We ran DFT (r2SCAN) on half-Heusler BiCoZr (ε_[110] = +1%, uniaxial) and found that its elastic strain energy is 0.988 meV/atom and its tension-positive uniaxial stress is 1.602 GPa. We ran DFT (r2SCAN) on indium antimonide (InSb) (ε_[110] = +3.6%, uniaxial) and found that its elastic strain energy is 7.681 meV/atom and its tension-positive uniaxial stress is 1.959 GPa. We ran WC on magnesium zinc selenide (MgZn<sub>2</sub>Se<sub>3</sub>) (I-4m2, No. 119) ((001) plane strained biaxially by -1%) and found that its elastic strain energy is 1.197 meV/atom and its mean in-plane stress σ<sub>∥</sub> (positive = tensile) is -0.674 GPa. We ran DFT (r2SCAN) on CaSb<sub>2</sub>SnO<sub>6</sub> (R3, No. 146) (shear strain of +2.25% between the [1-100] and [0001] directions) (remark: doubtful) and found that its elastic strain energy is 0.522 meV/atom and its stress in shear is 0.442 GPa. When lithium scandium nickel silicide (LiScNiSi) (F-43m, No. 216) ((001) plane strained biaxially by +1.2%) is calculated with BLYP, the elastic strain energy is 2.221 meV/atom and the mean in-plane stress σ<sub>∥</sub> (positive = tensile) is 2.115 GPa. When rutile SnO2 (P42/mnm) (-4.5% uniaxial strain along [110]) is calculated with DFT (r2SCAN), the elastic strain energy is 31.21 meV/atom and the tension-positive uniaxial stress is -18.32 GPa. When NbPO5 (P4/nmm) (+1.6% biaxial strain in the (100) plane) is calculated with SevenNet-0+D3(BJ) (machine-learned potential), the elastic strain energy is 4.247 meV/atom and the mean in-plane stress σ<sub>∥</sub> (positive = tensile) is 3.281 GPa. We ran EAM (force field) on the Pt-Ag compound PtAg<sub>3</sub> (Pm-3m, No. 221) ((111) plane strained biaxially by -1%) and found that its elastic strain energy is 2.539 meV/atom and its mean in-plane stress σ<sub>∥</sub> (positive = tensile) is -2.635 GPa. We ran DFT (r2SCAN) on GeS2 (P3121) (+0.75% biaxial strain in the (0001) plane) and found that its elastic strain energy is 0.530 meV/atom and its mean in-plane stress σ<sub>∥</sub> (positive = tensile) is 0.476 GPa. When HgZn3S2Se2 (Pm) (+3% uniaxial strain along [100]) is calculated with DFT (PBEsol), the elastic strain energy is 6.164 meV/atom and the tension-positive uniaxial stress is 2.988 GPa. When gold tin antimonide (Au<sub>2</sub>SnSb) (R-3m, No. 166) ((11-20) plane strained biaxially by +1.5%) is calculated with PET-OMat-S (machine-learned potential), the elastic strain energy is 1.837 meV/atom and the mean in-plane stress σ<sub>∥</sub> (positive = tensile) is 0.778 GPa. We ran MACE-MPA-0 (machine-learned potential) on the Ni-Au-Bi compound NiAuBi<sub>3</sub> (P2<sub>1</sub>/m, No. 11) (shear strain of +4.5% between the [010] and [001] directions) and found that its elastic strain energy is 2.299 meV/atom and its stress in shear is 0.626 GPa. When ordered CdS<sub>0.2</sub>Te<sub>0.8</sub> (I-4, No. 82) (shear strain of +2.25% between the [001] and [110] directions) is calculated with PET-OMat-S (machine-learned potential), the elastic strain energy is 1.053 meV/atom and the stress in shear is 0.441 GPa. We ran r2SCAN+D3(BJ) on ZrS<sub>2</sub>Br<sub>2</sub> (C2/m, No. 12) ((001) plane strained biaxially by +2%) and found that its elastic strain energy is 5.519 meV/atom and its mean in-plane stress σ<sub>∥</sub> (positive = tensile) is 1.631 GPa. We ran r2SCAN+rVV10+SOC on rubidium lanthanum indium chloride (RbLaIn<sub>2</sub>Cl<sub>6</sub>) (R3, No. 146) ((10-10) plane strained biaxially by +0.8%) and found that its elastic strain energy is 0.076 meV/atom and its mean in-plane stress σ<sub>∥</sub> (positive = tensile) is 0.057 GPa. We ran PET-MAD-S 1.6+D3(BJ) (machine-learned potential) on Y3CuSnS7 (P63) (+3% biaxial strain in the (0001) plane, other dimensions held) and found that its elastic strain energy is 18.31 meV/atom and its mean in-plane stress σ<sub>∥</sub> (positive = tensile) is 4.361 GPa.